DFT results

GeSi2 [Imm2], (100) surface, 7.8 Å film, hydrogen-capped | LDA | ionization potential (IP): 4.7 eV
silicon phosphide (SiP) [C2/m, monoclinic], two-dimensional (2D) nanosheet, number of layers: 2 | rev-vdW-DF2 | ionization potential (IP): 5.7 eV
GeSb2SeTe3, neutral Te-on-Se antisite in a sheet, 28-atom cell | LDA (remark: doubtful) | ionization potential (IP): 4.6 eV
monoclinic lithium metaborate (010), 4.4 Å thick layer | PBEsol (remark: doubtful: the cell's symmetry or starting geometry may have kept it from a lower structure) | ionization potential (IP): 7.5 eV